First-principles data

cobalt(III) fluoride (I4_1/a) was studied in a study of an altermagnet's splitting in HSE06 (with r²SCAN+U's k-mesh correction) (remark: from a coarse k-mesh), where its mean altermagnetic spin-splitting energy calculated with the HSE06 hybrid functional equals 0.054 eV.
Within a test of r²SCAN's magnetic order (no splitting calculated), Y2MnFeO6 (P21/c) (remark: not an altermagnet) is found to have a mean altermagnetic spin-splitting energy calculated with the HSE06 hybrid functional of 0.000 eV.